- NiNbHfSi2 [C2/m], (010) surface plane, 7.6 Å thick film: r²SCAN+rVV10 density of states within about 0.2 eV of the Fermi energy 0.629 states/eV per atom
- Au6SrBa2 [P6/mmm]: HISS density of states within about 0.2 eV of the Fermi energy 0.270 states/eV per atom
- SnAg4La5 [P4/mmm], (101) surface plane, 14.6 Å thick film: PBEsol density of states within about 0.2 eV of the Fermi energy 0.978 states/eV per atom
- Co2Sc5 [C2/c], (001) surface plane, 9.5 Å thick film: r²SCAN+rVV10 density of states within about 0.2 eV of the Fermi energy 0.962 states/eV per atom
- RhCo3 [P63/mmc], (0001) surface, 8.1 Å film: MS-PBEl density of states within about 0.2 eV of the Fermi energy 0.713 states/eV per atom, spin polarisation near the Fermi level -53.83 %, max. atomic spin moment ms 1.969 Bohr magnetons
- Y2Cu2Ga [Cmmm], (110) surface, 11.6 Å film: optB88-vdW density of states within about 0.2 eV of the Fermi energy 0.694 states/eV per atom
- BiSn2Ga2 [P4/mbm], (100) surface plane, 12.8 Å thick film: HSE06 (remark: doubtful) density of states within about 0.2 eV of the Fermi energy 0.334 states/eV per atom
- TiGe2 [P6_222]: PBEsol density of states within about 0.2 eV of the Fermi energy 0.458 states/eV per atom
- Ir2Ti3Ge3 [P-62m], (10-10) surface plane, 12.2 Å thick film: SOGGA density of states within about 0.2 eV of the Fermi energy 0.864 states/eV per atom
- Ga3NiY3Si2 [P-62m]: MS-B86bl density of states within about 0.2 eV of the Fermi energy 0.454 states/eV per atom
- CuCo4Sc5 [P4/mmm], (110) surface plane, 8.7 Å thick film: r²SCAN+rVV10 density of states within about 0.2 eV of the Fermi energy 0.833 states/eV per atom
- Zr3FeAl3Si2 [P-62m], (10-10) surface, 22.8 Å film: vdW-DF3-opt2 density of states within about 0.2 eV of the Fermi energy 0.576 states/eV per atom
- Sc4RhInGa2 [R-3m], (10-10) surface, 5.5 Å film: r2SCAN density of states within about 0.2 eV of the Fermi energy 0.673 states/eV per atom
- AlCa2Si, (010) slab, ≈11-Å-thick layer with the outermost Ca substituted by Zr, indices in the ordered crystal's lattice basis: r2SCAN density of states within about 0.2 eV of the Fermi energy 0.893 states/eV per atom
- Ga5CuPd6 [P2/m], (001) surface plane, 6.1 Å thick film: r2SCAN density of states within about 0.2 eV of the Fermi energy 0.451 states/eV per atom
- Hf3N [P6_322], (11-20) surface plane, 11.0 Å thick film: HSE06 density of states within about 0.2 eV of the Fermi energy 0.643 states/eV per atom